Computed values

Q: What does r²SCAN+rVV10 give for O2 adsorbed on hydroxylated monoclinic HfO2(-111), with 2.3 terminal OH, 2.3 bridging OH and 2.3 H2O per nm² (coverage 0.76 per nm², intact)?
A: The d_min(O_ads-Hf_surf) is 2.82 Å and the largest Δr(O–O) upon adsorption is 0.000 Å.